HSE06+D3(BJ) gives STeV (space group P2/m) (in the ferromagnetic phase) a formation energy per atom of -0.8 eV per atom.
DFT-r2SCAN predicts that Ni5PbGe (space group P4/mmm) has a formation energy per atom of 0.0 eV per atom.
r2SCAN+rVV10 predicts that Pd₂Se₃ (space group R3̄m) has a formation energy per atom of -0.3 eV per atom.
MACE-MPA-0+D3(BJ) (machine-learned potential) gives NbS₄Y (space group I4₁/a) a formation energy per atom of -1.3 eV per atom.
DFT-PBEsol predicts that CoCuNb₄Ru₂ (space group Amm2) has a formation energy per atom of -0.1 eV per atom.
DFT-PBEsol gives MgHgZn8Se6Te4 (space group C2) a formation energy per atom of -0.5 eV per atom.
BLYP gives F₆Li₂V (space group P3̄1m) a formation energy per atom of -3.2 eV per atom.
rVV10 gives C₄H₆Cl₁₀Si₄ (space group P1̄) a formation energy per atom of -0.8 eV per atom.
r2SCAN+D3(BJ) gives C23H12F3NO6Se4 (space group P-1) (remark: doubtful: it includes the strain energy of another functional's geometry) a formation energy per atom of -0.3 eV per atom.
DFT-HSE06 predicts that CdCs₂GeO₄ (space group I4̄) has a formation energy per atom of -1.6 eV per atom.
DFT (LDA) gives Pd₆SbTe₂ (space group I4mm) (remark: doubtful: it includes the strain energy of another functional's geometry) a formation energy per atom of -0.4 eV per atom.
DFT-r2SCAN predicts that CrFe₂Ta₄Ti (space group P4/mmm) (remark: doubtful) has a formation energy per atom of 0.0 eV per atom.
DFT-HSE06 predicts that AlCuNb (space group Imma) (remark: doubtful: it includes the strain energy of another functional's geometry) has a formation energy per atom of -0.3 eV per atom.
DFT-PBEsol gives Hg₃PbS₂Se₂ (space group Pmm2) (atomic ordering with Amm2 symmetry) a formation energy per atom of -0.2 eV per atom.
r2SCAN-L predicts that Cr₄Mo₃ (space group C2/m) (remark: doubtful: it includes the strain energy of another functional's geometry) has a formation energy per atom of 0.1 eV per atom.
MS0 predicts that Hf₃S₃Se₇Sn₂ (space group P3m1) (remark: doubtful: it includes the strain energy of another functional's geometry) has a formation energy per atom of -1.0 eV per atom.